PBEsol run on ordered Sc0.25Al0.75N [Pm, #6], Si_{N} (site 2 of 4), 6.25% Si doping finished: total magnetic moment per cell = 1 Bohr magnetons, maximum local spin moment = 0.204 Bohr magnetons
PBE run on GeCr2SiSe6, neutral Ge_{Cr} in a sheet, simulation box of 30 atoms (remark: doubtful: the moment doesn't fit the electron count, so bands are partly filled on this k-mesh) finished: total magnetic moment per cell = 14.5 Bohr magnetons, maximum local spin moment = 2.858 Bohr magnetons
LDA run on NbWS3Te [P3m1], neutral Cu interstitial, 24-atom cell finished: total magnetic moment per cell = 0.001 Bohr magnetons, maximum local spin moment = 0.000 Bohr magnetons
PBEsol run on double perovskite Ba2ZnWO6, neutral V_{Ba}, simulation box of 40 atoms (remark: doubtful: the moment doesn't fit the electron count, so bands are partly filled on this k-mesh) finished: total magnetic moment per cell = 1.462 Bohr magnetons, maximum local spin moment = 0.068 Bohr magnetons
r2SCAN run on Mg3Al2O6 [R3m, #160], neutral V_{Mg} (site 2 of 3), simulation box of 44 atoms finished: total magnetic moment per cell = 2 Bohr magnetons, maximum local spin moment = 0.499 Bohr magnetons
LDA run on RbCaF3 [Pm-3m, #221], neutral V_{Rb}, simulation box of 40 atoms finished: total magnetic moment per cell = 0.963 Bohr magnetons
LDA run on Zr2GeSiO8 [Cmm2, #35], neutral V_{Zr} (site 2 of 2), simulation box of 24 atoms (remark: doubtful: the moment doesn't fit the electron count, so bands are partly filled on this k-mesh) finished: total magnetic moment per cell = 3.778 Bohr magnetons, maximum local spin moment = 0.442 Bohr magnetons
r2SCAN+rVV10 run on CrO3 [Ama2], N substituting for O (site 2 of 3), 16.7% N finished: total magnetic moment per cell = 1 Bohr magnetons, maximum local spin moment = 0.563 Bohr magnetons
AM05 run on WMoO6 [P4mm], neutral W vacancy, 32-atom cell (remark: doubtful: the moment doesn't fit the electron count, so bands are partly filled on this k-mesh) finished: total magnetic moment per cell = 4.115 Bohr magnetons, maximum local spin moment = 1.504 Bohr magnetons
PBE run on GaY3N4 [P3m1, #156], neutral V_{N} (site 3 of 4), simulation box of 32 atoms (remark: doubtful) finished: total magnetic moment per cell = 0.086 Bohr magnetons, maximum local spin moment = 0.007 Bohr magnetons
PBE run on Sr2NiTeO6 [I4/m, #87], K_{Sr}, sublattice concentration 1/10 (remark: not the ground state; doubtful: the moment doesn't fit the electron count, so bands are partly filled on this k-mesh) finished: total magnetic moment per cell = 10.76 Bohr magnetons, maximum local spin moment = 1.594 Bohr magnetons
PBE+D3 run on SnSi4C5 [P3m1], P substituting for C (site 3 of 5), 1 in 15 (remark: doubtful) finished: total magnetic moment per cell = 0.000 Bohr magnetons, maximum local spin moment = 0.000 Bohr magnetons
PBE0 run on ordered GaTe0.5Se0.5 [P3m1, #156], Ge_{Ga} (site 4 of 4), sublattice concentration 1/16 (remark: doubtful) finished: total magnetic moment per cell = 0.000 Bohr magnetons, maximum local spin moment = 0.000 Bohr magnetons
PBE+D3(BJ) run on ordered WS1.75Te0.25 [P3m1, #156], Cl_{S} (site 2 of 7), sublattice concentration 1/21 (remark: doubtful) finished: total magnetic moment per cell = 0.360 Bohr magnetons, maximum local spin moment = 0.066 Bohr magnetons
PBEsol run on GeSi2N4 [Pm, #6], Se_{N} (site 6 of 8), sublattice concentration 1/16 finished: total magnetic moment per cell = 1 Bohr magnetons, maximum local spin moment = 0.117 Bohr magnetons
LDA run on SiGe2N4 [I-42d, #122], Ga_{Ge}, sublattice concentration 1/8 finished: total magnetic moment per cell = 1 Bohr magnetons, maximum local spin moment = 0.118 Bohr magnetons
r2SCAN run on Na2TaNbO6 [C2], neutral Nb interstitial, 30-atom cell finished: total magnetic moment per cell = 1 Bohr magnetons, maximum local spin moment = 0.693 Bohr magnetons
PBE run on Sr2ZrTiO6 [I4/m, #87], neutral V_{O} (6-fold site), simulation box of 30 atoms (remark: doubtful: the moment doesn't fit the electron count, so bands are partly filled on this k-mesh) finished: total magnetic moment per cell = 1.009 Bohr magnetons, maximum local spin moment = 0.130 Bohr magnetons
PBE run on rock-salt PbSe, Bi_{Pb}, 12.5% Bi doping (remark: doubtful) finished: total magnetic moment per cell = 0.102 Bohr magnetons, maximum local spin moment = 0.025 Bohr magnetons
RPBE+D3+U run on Be2Zn3Se2Te3 [Cm, #8], Bi_{Te} (site 2 of 3), sublattice concentration 1/9 (remark: doubtful: the moment doesn't fit the electron count, so bands are partly filled on this k-mesh) finished: total magnetic moment per cell = 0.553 Bohr magnetons, maximum local spin moment = 0.134 Bohr magnetons
revPBE run on AgI [I-4m2, #119], Te_{I}, 1-in-16 doping, with +3% equibiaxial strain parallel to (001) (remark: doubtful) finished: total magnetic moment per cell = 0.151 Bohr magnetons, maximum local spin moment = 0.048 Bohr magnetons
PBE+D3(BJ) run on ordered AlSe0.5S0.5 [P-6m2, #187], N_{S}, sublattice concentration 1/8 (remark: doubtful: the moment doesn't fit the electron count, so bands are partly filled on this k-mesh) finished: total magnetic moment per cell = 0.557 Bohr magnetons, maximum local spin moment = 0.076 Bohr magnetons
r2SCAN run on kalsilite (KAlSiO4) [P63, #173], Fe_{Si}, sublattice concentration 1/6 finished: total magnetic moment per cell = 3.999 Bohr magnetons, maximum local spin moment = 3.327 Bohr magnetons
PBEsol run on Sb2Se3, Ge_{Sb} (6-fold site) in a sheet, 6.25% Ge doping finished: total magnetic moment per cell = 1 Bohr magnetons, maximum local spin moment = 0.158 Bohr magnetons
r2SCAN run on NaSb3F10 [P63, #173], Pb_{Sb}, sublattice concentration 1/6 finished: total magnetic moment per cell = 1 Bohr magnetons, maximum local spin moment = 0.130 Bohr magnetons
r2SCAN+rVV10 run on ordered W0.5Mo0.5Se2 [P-3m1, #164], In_{Mo}, sublattice concentration 1/6 (remark: doubtful: the moment doesn't fit the electron count, so bands are partly filled on this k-mesh) finished: total magnetic moment per cell = 0.750 Bohr magnetons, maximum local spin moment = 0.257 Bohr magnetons
PBEsol run on ordered Mg0.5Cd0.5Se [P3m1, #156], P_{Se} (next to 1 Cd and 3 Mg), 12.5% P doping (remark: doubtful: the moment doesn't fit the electron count, so bands are partly filled on this k-mesh) finished: total magnetic moment per cell = 0.747 Bohr magnetons, maximum local spin moment = 0.358 Bohr magnetons
PBE run on CdZn5O6 [P3m1, #156], Ni_{Zn} (site 1 of 5), sublattice concentration 1/15 (remark: doubtful: the moment doesn't fit the electron count, so bands are partly filled on this k-mesh) finished: total magnetic moment per cell = 2.251 Bohr magnetons, maximum local spin moment = 1.561 Bohr magnetons
LDA run on Tl6SeI5 [Imm2, #44], far configuration (remark: doubtful) finished: total magnetic moment per cell = 0.000 Bohr magnetons, maximum local spin moment = 0.000 Bohr magnetons
r2SCAN+rVV10 run on CdH2O2 [P-3m1, #164], neutral V_{Cd}, simulation box of 30 atoms finished: total magnetic moment per cell = 2 Bohr magnetons, maximum local spin moment = 0.261 Bohr magnetons
PBEsol run on ScBi2AlO6 [R3, #146], Sn_{Bi} (site 1 of 2), sublattice concentration 1/6 (remark: doubtful) finished: total magnetic moment per cell = 0.125 Bohr magnetons, maximum local spin moment = 0.022 Bohr magnetons
PBEsol run on ReAg2Cl6 [R-3, #148], neutral V_{Ag}, simulation box of 36 atoms (remark: not the ground state) finished: total magnetic moment per cell = 11 Bohr magnetons, maximum local spin moment = 2.305 Bohr magnetons